Compound	Case	Method	Remark	Vacuum level (VL) offset of the +P face with respect to the −P face [eV]
Pca2_1 ZrO₂ (101) slab in vacuum (8 cation layers)	polar axis c, with 3 × (O replaced by NH) on each face per 37 Å² cell	HSE06 on r2SCAN+rVV10 geometries	not checked against measurements; it may have no barrier to the lower form; sensitive to the arrangement of H; only metastable	-1.68
Pca2_1 Hf₀.₅Zr₀.₅O₂ (111) slab in vacuum (5 cation layers)	polar axis c, Hf and Zr in alternate planes, with 4 × (O replaced by 2 F) on each face per 45 Å² cell	r2SCAN on r2SCAN+rVV10 geometries	not checked against measurements	-0.50
wurtzite ZnO (0001) slab model (space group P63mc, 6 cation layers, no substrate)	2×2 cell, with 1 × (OH⁻ added on the positive face and H⁺ added on the negative face) per 36 Å² cell	LDA on r2SCAN+rVV10 geometries	not checked against measurements; unsure, as the film's gap is nearly or fully closed in r2SCAN+rVV10; sensitive to the arrangement of H	-3.49